Simulation summary

[transition-state theory on RPBE//r2SCAN+rVV10] SiO₂(101) (α-cristobalite, 4.9 single silanols/nm²), reaction O-SnCl3* + NH3 → O-SnCl2(NH2)* + HCl (co-reactant's ligand exchange; following O-H* + SnCl4 → O-SnCl3* + HCl; the grafted Sn is bonded to one O of the surface), periodic cell with a 1.63 nm² cross section (remark: r2SCAN+rVV10 missed its lab check on barriers; a lower path may exist): log10 of the barrier-crossing rate in s⁻¹ per vacant site from the gas phase at 300 °C and 1 Torr = -1.0, log10 of the barrier-crossing rate in s⁻¹ per vacant site from the gas phase at 400 °C and 1 Torr = -0.6, log10(k/s⁻¹) from the adsorbed state at 100 °C = -3.8, log10(k/s⁻¹) from the adsorbed state at 200 °C = -0.5, log10(k/s⁻¹) from the adsorbed state at 300 °C = 1.7, log10(k/s⁻¹) from the adsorbed state at 400 °C = 3.2